When an O dangling bond (backed by one Si) with Cl in place of the O near the interface of SiO2 on Si(001) (4.0 Å from interface 1 on the amorphous SiO2 side) is calculated with HISS (remark: one site in one model; shallow levels aren't counted), the most stable charge state over the full Si bandgap is 0.00 e.